Computed values

At the r2SCAN level, tetragonal manganese aluminum silicide (Mn$_{6}$AlSi) [P4/mmm, tetragonal] shows a mean Bader basin volume (Mn) of 12.7 Å³, a mean Bader basin volume (Al) of 10.0 Å³ and a mean Bader basin volume (Si) of 15.2 Å³.

At the r2SCAN level, Zr3Ni6P5 [Pmmn] shows a mean Bader basin volume (Zr) of 13.0 Å³, a mean Bader basin volume (Ni) of 11.1 Å³ and a mean Bader basin volume (P) of 15.8 Å³.

At the r2SCAN level, orthorhombic HfCr$_{2}$CP [Cmcm, orthorhombic] shows a mean Bader basin volume (Hf) of 12.7 Å³, a mean Bader basin volume (Cr) of 9.9 Å³, a mean Bader basin volume (C) of 12.9 Å³ and a mean Bader basin volume (P) of 16.8 Å³.

At the r2SCAN level, monoclinic intermetallic HfNiZn$_{11}$ [C2/m, monoclinic] shows a mean Bader basin volume (Hf) of 16.1 Å³, a mean Bader basin volume (Ni) of 13.0 Å³ and a mean Bader basin volume (Zn) of 14.0 Å³.

According to r2SCAN, triclinic rubidium copper oxide (Rb$_{7}$Cu$_{3}$O$_{8}$) [P1, triclinic] has a mean Bader basin volume (Rb) of 25.5 Å³, a mean Bader basin volume (Cu) of 13.1 Å³ and a mean Bader basin volume (O) of 16.3 Å³.

At the r2SCAN level, Sc2Hf3N4 [P-3m1] shows a mean Bader basin volume (Sc) of 8.9 Å³, a mean Bader basin volume (Hf) of 14.4 Å³ and a mean Bader basin volume (N) of 13.1 Å³.

According to r2SCAN, orthorhombic zirconium ruthenium nitride (Zr$_{3}$RuN) [Cmcm, orthorhombic] has a mean Bader basin volume (Zr) of 14.8 Å³, a mean Bader basin volume (Ru) of 26.9 Å³ and a mean Bader basin volume (N) of 12.6 Å³.

At the r2SCAN level, Na2Ti(BO3)2 [C2/m] shows a mean Bader basin volume (Na) of 8.2 Å³, a mean Bader basin volume (Ti) of 6.7 Å³, a mean Bader basin volume (B) of 1.5 Å³ and a mean Bader basin volume (O) of 14.4 Å³.

At the r2SCAN+rVV10 level, monoclinic vanadium ditelluride (VTe$_{2}$) [C2/m, monoclinic] shows a mean Bader basin volume (V) of 11.5 Å³ and a mean Bader basin volume (Te) of 33.1 Å³.

At the r2SCAN level, orthorhombic potassium nickel protactinium sulfide (KNiPaS$_{3}$) [Cmcm, orthorhombic] shows a mean Bader basin volume (K) of 20.8 Å³, a mean Bader basin volume (Ni) of 13.2 Å³, a mean Bader basin volume (Pa) of 18.7 Å³ and a mean Bader basin volume (S) of 28.2 Å³.

According to r2SCAN, orthorhombic titanium carbide (Ti$_{3}$C) [Immm, orthorhombic] has a mean Bader basin volume (Ti) of 14.5 Å³ and a mean Bader basin volume (C) of 14.9 Å³.

At the r2SCAN level, HfNbN [P4/nmm] shows a mean Bader basin volume (Hf) of 12.3 Å³, a mean Bader basin volume (Nb) of 17.6 Å³ and a mean Bader basin volume (N) of 12.2 Å³.